According to rev-vdW-DF2, a pseudomorphic Nb film on Mo(110) (remark: the same calculation in r2SCAN+rVV10 missed its lab check on wetting; the program warned about an electronic state) has an energy released per atom on forming the first monolayer from free gas-phase atoms (positive if exothermic) of 7.71 eV.

At the rev-vdW-DF2 level, a pseudomorphic Nb film on Pt(111) (remark: the same calculation in r2SCAN+rVV10 missed its lab check on wetting; the program warned about an electronic state) shows an energy released per atom on forming the first monolayer from free gas-phase atoms (positive if exothermic) of 7.48 eV.

According to rev-vdW-DF2, a pseudomorphic Pt film on Au(110) (remark: the same calculation in r2SCAN+rVV10 missed its lab check on wetting; the program warned about an electronic state) has an energy released per atom on forming the first monolayer from free gas-phase atoms (positive if exothermic) of 5.19 eV.

According to rev-vdW-DF2, a pseudomorphic Ni film on Pt(100) (remark: the same calculation in r2SCAN+rVV10 missed its lab check on wetting; the program warned about an electronic state) has an energy released per atom on forming the first monolayer from free gas-phase atoms (positive if exothermic) of 4.82 eV.

At the rev-vdW-DF2 level, a pseudomorphic V film on Al(111) (remark: the same calculation in r2SCAN+rVV10 missed its lab check on wetting; the program warned about an electronic state) shows an energy released per atom on forming the first monolayer from free gas-phase atoms (positive if exothermic) of 4.53 eV.

According to DFT (PBEsol), a pseudomorphic Nb film on Au(111) (remark: the same calculation in r2SCAN+rVV10 missed its lab check on wetting; the program warned about an electronic state) has an energy released per atom on forming the first monolayer from free gas-phase atoms (positive if exothermic) of 6.92 eV.

According to rev-vdW-DF2, a coherent epitaxial Ni layer on clean c-TaN(100) (remark: the same calculation in r2SCAN+rVV10 missed its lab check on wetting; the program warned about an electronic state; depends on the slab's thickness, as the crystal is unstable; includes a change of the substrate itself; a soft, vacancy-free slab, unlike the real crystal; the slab's layers can slide, which moves energies by 0.2 eV) has an energy released per atom on forming the first monolayer from free gas-phase atoms (positive if exothermic) of 4.27 eV.

According to rev-vdW-DF2, a pseudomorphic Ni film on Ag(100) (remark: the same calculation in r2SCAN+rVV10 missed its lab check on wetting; the program warned about an electronic state) has an energy released per atom on forming the first monolayer from free gas-phase atoms (positive if exothermic) of 3.67 eV.

According to DFT (PBEsol), pseudomorphic Pb on single-layer WS2 (remark: the same calculation in r2SCAN+rVV10 missed its lab check on wetting; the program warned about an electronic state) has an energy released per atom on forming the first monolayer from free gas-phase atoms (positive if exothermic) of 2.78 eV.

According to DFT (PBEsol), a pseudomorphic Pt film on Fe(100) (remark: the same calculation in r2SCAN+rVV10 missed its lab check on wetting; the program warned about an electronic state) has an energy released per atom on forming the first monolayer from free gas-phase atoms (positive if exothermic) of 7.12 eV and an energy per atom to bury the first monolayer beneath the top substrate layer of 0.45 eV.

According to RPBE, pseudomorphic Pd on Ir(110) (remark: the same calculation in r2SCAN+rVV10 missed its lab check on wetting) has an energy released per atom on forming the first monolayer from free gas-phase atoms (positive if exothermic) of 3.71 eV and an energy per atom to bury the first monolayer beneath the top substrate layer of 1.09 eV.

At the RPBE level, a palladium film strained to the in-plane lattice constant of bare, titanium-terminated TiN(111) (remark: the same calculation in r2SCAN+rVV10 missed its lab check on wetting; the slab's magnetism may be an artefact) shows an energy released per atom on forming the first monolayer from free gas-phase atoms (positive if exothermic) of 4.31 eV.

According to r2SCAN+rVV10 in VASP, a pseudomorphic Ti film on Al(110) (remark: this method missed its lab check on wetting) has an energy released per atom on forming the first monolayer from free gas-phase atoms (positive if exothermic) of 4.56 eV and an energy per atom to bury the first monolayer beneath the top substrate layer of -1.09 eV.

At the DFT (PBEsol) level, a platinum film strained to the in-plane lattice constant of bare, tungsten-terminated WC(0001) (remark: the same calculation in r2SCAN+rVV10 missed its lab check on wetting; the program warned about an electronic state) shows an energy released per atom on forming the first monolayer from free gas-phase atoms (positive if exothermic) of 7.49 eV.

According to rev-vdW-DF2, a pseudomorphic V film on Ru(0001) (remark: the same calculation in r2SCAN+rVV10 missed its lab check on wetting; the program warned about an electronic state) has an energy released per atom on forming the first monolayer from free gas-phase atoms (positive if exothermic) of 5.49 eV.

According to DFT (PBEsol), pseudomorphic V on Mo(110) (remark: the same calculation in r2SCAN+rVV10 missed its lab check on wetting; the program warned about an electronic state) has an energy released per atom on forming the first monolayer from free gas-phase atoms (positive if exothermic) of 6.15 eV.